An O atom (bonded to 2 In and 1 Zn at 1.91 to 2.08 Å) in amorphous indium gallium zinc oxide with an atomic ratio of In:Ga:Zn = 2:1:2 (defect-free quenched configuration #5) was studied in HSE06 on r2SCAN geometries (remark: such values missed their lab check; a learned potential made the glass), where its quadrupole coupling C_Q of ¹⁷O equals 5.09 MHz.
An O atom (bonded to 3 Ga; 2.87 Å from the defect) at interstitial H (charge -1; as a hydroxyl; nearest metals Ga at 2.4 Å, Ga at 2.5 Å, Ga at 2.8 Å, Ga at 3.0 Å and Ga at 3.2 Å) in amorphous gallium zinc oxide with an atomic Ga:Zn ratio of 5:1 was studied in r2SCAN meta-GGA (remark: such values missed their lab check; a learned potential made the glass; metals trap two of the electrons; includes a lasting rearrangement of the glass), where its quadrupole coupling C_Q of ¹⁷O equals 5.71 MHz and its field-gradient asymmetry η equals 0.24.
Within HSE06 on r2SCAN geometries, an O atom (bonded to 2 Ga and 1 Zn; 3.84 Å from the defect) at an O vacancy (charge 0; the missing O was bonded to 2 Ga and 1 Zn; nearest metals Ga at 1.2 Å, Ga at 1.6 Å, Zn at 2.1 Å, Zn at 2.8 Å and Ga at 3.2 Å) in amorphous gallium zinc oxide with an atomic Ga:Zn ratio of 1:1 (remark: such values missed their lab check; a learned potential made the glass) is found to have a quadrupole coupling C_Q of ¹⁷O of 5.91 MHz.
An O atom (bonded to 1 In and 2 Ga; 2.95 Å from the defect) at an O vacancy with one H 3.9 Å away (charge -1; as H on metal; the missing O was bonded to 1 In, 2 Ga and 1 Zn; the metals nearest to the vacant site are Zn at 1.5 Å, Ga at 1.8 Å, Ga at 2.1 Å, Zn at 2.6 Å and In at 3.6 Å) in amorphous indium gallium zinc oxide with an atomic ratio of In:Ga:Zn = 2:3:1 was studied in LAK on r2SCAN geometries (remark: such values missed their lab check; a learned potential made the glass; metals trap two of the electrons, and in HSE06 such forms are almost never as stable as charge +1), where its quadrupole coupling C_Q of ¹⁷O equals 2.86 MHz.
Within r2SCAN meta-GGA, an O atom (bonded to 3 Ga; 2.48 Å from the defect) at an O vacancy holding one H (charge -1; as H on metal; the missing O was bonded to 1 In and 2 Ga; nearest metals Ga at 1.3 Å, Ga at 1.8 Å, In at 2.4 Å, Ga at 3.1 Å and Ga at 3.6 Å) in amorphous indium gallium oxide with an atomic In:Ga ratio of 1:5 (remark: such values missed their lab check; a learned potential made the glass; the structure isn't a minimum in HSE06; it may ionize in a larger cell; metals trap two of the electrons, and in HSE06 such forms are almost never as stable as charge +1) is found to have a quadrupole coupling C_Q of ¹⁷O of 5.28 MHz and a field-gradient asymmetry η of 0.32.
Within HSE06 on r2SCAN geometries, an O atom (bonded to 2 Ga and 1 Zn; 2.73 Å from the defect) at an O vacancy holding two H (charge 0; as two H on metals; the missing O was bonded to 2 Ga and 2 Zn; nearest metals Zn at 1.7 Å, Ga at 2.0 Å, Ga at 2.2 Å, Zn at 2.4 Å and Zn at 3.5 Å) in amorphous Ga-Zn oxide (Ga:Zn = 2:1) (remark: such values missed their lab check; a learned potential made the glass) is found to have a quadrupole coupling C_Q of ¹⁷O of 5.08 MHz.
An O atom (bonded to 2 In, 1 Ga and 1 Zn; 3.67 Å from the defect) at interstitial H (charge +1; as a hydroxyl; nearest metals Ga at 2.3 Å, Ga at 2.4 Å, Ga at 2.7 Å, Ga at 3.0 Å and Ga at 3.0 Å) in amorphous indium gallium zinc oxide with an atomic ratio of In:Ga:Zn = 1:4:1 was studied in r2SCAN meta-GGA (remark: such values missed their lab check; a learned potential made the glass), where its quadrupole coupling C_Q of ¹⁷O equals -2.32 MHz and its field-gradient asymmetry η equals 0.88.
An O atom (bonded to 2 In and 1 Ga; 2.66 Å from the defect) at an O vacancy holding two H (charge 0; as two H on metals; the missing O was bonded to 4 In; nearest metals In at 2.2 Å, In at 2.2 Å, In at 2.3 Å, In at 2.4 Å and Ga at 3.7 Å) in amorphous indium gallium oxide with an atomic In:Ga ratio of 2:1 was studied in r2SCAN meta-GGA (remark: such values missed their lab check; a learned potential made the glass), where its quadrupole coupling C_Q of ¹⁷O equals 4.92 MHz and its field-gradient asymmetry η equals 0.61.
Within r2SCAN meta-GGA, an O atom (bonded to 3 In and 2 Zn; 2.32 Å from the defect) at an O vacancy (charge 0; the missing O was bonded to 2 In, 1 Ga and 1 Zn; nearest metals In at 1.7 Å, Ga at 1.8 Å, Zn at 2.2 Å, In at 2.4 Å and In at 3.4 Å) in amorphous indium gallium zinc oxide with an atomic ratio of In:Ga:Zn = 3:2:1 (remark: such values missed their lab check; a learned potential made the glass; the sign means little, as η is near 1) is found to have a quadrupole coupling C_Q of ¹⁷O of -1.74 MHz and a field-gradient asymmetry η of 0.91.
An O atom (bonded to 1 In and 2 Zn; 3.64 Å from the defect) at an O vacancy with one H 3.6 Å away (charge -1; as H on metal; the missing O was bonded to 2 In and 2 Zn; the metals nearest to the vacant site are In at 1.8 Å, In at 2.1 Å, Zn at 2.3 Å, Zn at 2.4 Å and In at 3.5 Å) in amorphous indium gallium zinc oxide with an atomic ratio of In:Ga:Zn = 1:1:4 was studied in HSE06 on r2SCAN geometries (remark: such values missed their lab check; a learned potential made the glass; it may ionize in a larger cell; metals trap two of the electrons, and in HSE06 such forms are almost never as stable as charge +1), where its quadrupole coupling C_Q of ¹⁷O equals 4.59 MHz.
An O atom (bonded to 3 Ga; 3.08 Å from the defect) at an O vacancy (charge +2; the missing O was bonded to 1 In and 2 Ga; nearest metals In at 2.4 Å, Ga at 2.5 Å, Ga at 2.6 Å, Ga at 2.8 Å and Ga at 3.2 Å) in amorphous indium gallium oxide with an atomic In:Ga ratio of 1:2 was studied in r2SCAN meta-GGA (remark: such values missed their lab check; a learned potential made the glass; includes a lasting rearrangement of the glass), where its quadrupole coupling C_Q of ¹⁷O equals 5.77 MHz and its field-gradient asymmetry η equals 0.18.
Within r2SCAN meta-GGA, an O atom (bonded to 2 In and 2 Zn at 2.01 to 2.42 Å) in amorphous indium zinc oxide with an atomic In:Zn ratio of 2:1 (defect-free quenched configuration #8) (remark: such values missed their lab check; a learned potential made the glass) is found to have a quadrupole coupling C_Q of ¹⁷O of -2.49 MHz and a field-gradient asymmetry η of 0.82.
Within HSE06 on r2SCAN geometries, an O atom (bonded to 1 In and 3 Zn at 1.93 to 2.11 Å) in amorphous indium gallium zinc oxide with an atomic ratio of In:Ga:Zn = 2:1:3 (defect-free quenched configuration #3) (remark: such values missed their lab check; a learned potential made the glass) is found to have a quadrupole coupling C_Q of ¹⁷O of 2.35 MHz.
An O atom (bonded to 2 In and 2 Ga; 3.80 Å from the defect) at interstitial H (charge -1; as H on metal; nearest metals In at 1.7 Å, In at 2.1 Å, In at 2.9 Å, Ga at 3.0 Å and In at 3.6 Å) in amorphous indium gallium oxide with an atomic In:Ga ratio of 3:1 was studied in HSE06 on r2SCAN geometries (remark: such values missed their lab check; a learned potential made the glass; usually not the lowest form at this charge; includes a lasting rearrangement of the glass), where its quadrupole coupling C_Q of ¹⁷O equals 3.12 MHz.
An O atom (of a hydroxyl; neighbours Zn at 2.07 Å (which has 5 O), In at 2.25 Å (6 O), In at 2.31 Å (6 O); H at 0.969 Å; 0.97 Å from the defect) at interstitial H (charge -1; as a hydroxyl; nearest metals Zn at 2.4 Å, In at 2.5 Å, Zn at 2.7 Å, In at 2.8 Å and In at 3.0 Å) in amorphous indium gallium zinc oxide with an atomic ratio of In:Ga:Zn = 4:1:1 was studied in HSE06 on r2SCAN geometries (remark: such values missed their lab check; a learned potential made the glass; it may ionize in a larger cell; metals trap two of the electrons, and in HSE06 such forms are almost never as stable as charge +1), where its quadrupole coupling C_Q of ¹⁷O equals -6.69 MHz and its field-gradient asymmetry η equals 0.26.